| Compound | Symmetry | Functional | Result |
|---|---|---|---|
| CoNi<sub>2</sub> intermetallic | Immm, no. 71 | r²SCAN+SOC | magnetic anisotropy constant K 0.91 MJ/m³; magnetocrystalline anisotropy (MCA) 0.060 meV per magnetic atom; anisotropy field B<sub>a</sub> 1.9 T; κ (magnetic hardness) 0.90; theoretical limit of the magnetic energy product (BH)_max 279 kJ/m³ |
| sodium ruthenium oxide Na<sub>2</sub>RuO<sub>3</sub> | C2/c, no. 15 | r²SCAN+SOC | magnetic anisotropy constant K 0.79 MJ/m³; magnetocrystalline anisotropy (MCA) 0.33 meV per magnetic atom |
| CrPd<sub>4</sub>Ag intermetallic | Pmmm, no. 47 | r²SCAN+SOC | magnetic anisotropy constant K 0.70 MJ/m³; magnetocrystalline anisotropy (MCA) 0.40 meV per magnetic atom |
| VPd<sub>4</sub>Al intermetallic | P4/mmm, no. 123 | r²SCAN+SOC | magnetic anisotropy constant K 0.28 MJ/m³; magnetocrystalline anisotropy (MCA) 0.15 meV per magnetic atom |
| Fe<sub>5</sub>RhPd<sub>4</sub> intermetallic | P4/mmm, no. 123 | r²SCAN+SOC | magnetic anisotropy constant K 0.79 MJ/m³; magnetocrystalline anisotropy (MCA) 0.13 meV per magnetic atom; anisotropy field B<sub>a</sub> 1.3 T; κ (magnetic hardness) 0.64; theoretical limit of the magnetic energy product (BH)_max 483 kJ/m³ |
| calcium chromium zirconium oxide Ca<sub>2</sub>CrZrO<sub>6</sub> | P2<sub>1</sub>/c, no. 14 | r²SCAN+SOC | magnetic anisotropy constant K 0.13 MJ/m³; magnetocrystalline anisotropy (MCA) 0.096 meV per magnetic atom |
| ordered CrAs<sub>0.25</sub>P<sub>0.75</sub> | Pmm2, no. 25 | r²SCAN+SOC | magnetic anisotropy constant K 0.12 MJ/m³; magnetocrystalline anisotropy (MCA) 0.023 meV per magnetic atom |
| RhPtCu2 | R-3m | r²SCAN+SOC | magnetic anisotropy constant K -1.30 MJ/m³; magnetocrystalline anisotropy (MCA) -0.43 meV per magnetic atom |
| Mn3NiAl4 | P4/mmm | r²SCAN+SOC | magnetic anisotropy constant K 0.21 MJ/m³; magnetocrystalline anisotropy (MCA) 0.045 meV per magnetic atom; anisotropy field B<sub>a</sub> 1.6 T; κ (magnetic hardness) 1.56; theoretical limit of the magnetic energy product (BH)_max 21 kJ/m³ |
| potassium iron vanadium oxide K<sub>3</sub>FeV<sub>2</sub>O<sub>8</sub> | P-3m1, no. 164 | r²SCAN+SOC | magnetic anisotropy constant K -0.054 MJ/m³; magnetocrystalline anisotropy (MCA) -0.069 meV per magnetic atom |
| rhombohedral Co$_9$MnWV | R3m, no. 160 | r²SCAN+SOC | magnetic anisotropy constant K -2.06 MJ/m³; magnetocrystalline anisotropy (MCA) -0.16 meV per magnetic atom |
| titanium antimonide Ti<sub>5</sub>Sb<sub>3</sub> | P6<sub>3</sub>/mcm, no. 193 | r²SCAN+SOC | magnetic anisotropy constant K 0.47 MJ/m³; magnetocrystalline anisotropy (MCA) 0.15 meV per magnetic atom |
| tantalum vanadium boride Ta<sub>2</sub>VB<sub>6</sub> | P6/mmm, no. 191 | r²SCAN+SOC | magnetic anisotropy constant K 0.020 MJ/m³; magnetocrystalline anisotropy (MCA) 0.010 meV per magnetic atom |
| Mn5FeCo4 | P4/mmm | r²SCAN+SOC | magnetic anisotropy constant K -0.16 MJ/m³; magnetocrystalline anisotropy (MCA) -0.012 meV per magnetic atom |
| Nb2FeNi9 | P4/mmm | r²SCAN+SOC | magnetic anisotropy constant K 0.52 MJ/m³; magnetocrystalline anisotropy (MCA) 0.23 meV per magnetic atom; anisotropy field B<sub>a</sub> 3.3 T; κ (magnetic hardness) 2.03; theoretical limit of the magnetic energy product (BH)_max 32 kJ/m³ |
| Tl<sub>2</sub>MnCl<sub>2</sub>F<sub>2</sub> | I4/mmm, no. 139 | r²SCAN+SOC | magnetic anisotropy constant K 0.0064 MJ/m³; magnetocrystalline anisotropy (MCA) 0.0059 meV per magnetic atom |